Computed values

Within r2SCAN with the gap of HSE06, with independent particles, luzonite-type In3GaAs4 in P-43m, cubic is found to have a film k at 193 nm of 2.62 and an index of refraction of the film at 193 nm of 1.55.

Within r2SCAN+rVV10, YGe3 in Cmcm, orthorhombic is found to have a bulk modulus B of 83 GPa.

Within r²SCAN, the (001) surface of Sr3MoN4 in C2/c, monoclinic is found to have a valence band maximum below the vacuum level of 2.99 eV.

Within r2SCAN+rVV10, CuHg2AlTe4 in I-4, tetragonal is found to have a V/N of 30.6 Å³/atom.